First-principles data

## Cs₂AgBiBr₆ double perovskite
r2SCAN meta-GGA results
volume: 36.5 Å³ per atom

## half-Heusler LiZnP
rev-vdW-DF2 results
lattice constant a: 5.722 Å
observed: a = 5.76 Å (filled zincblende)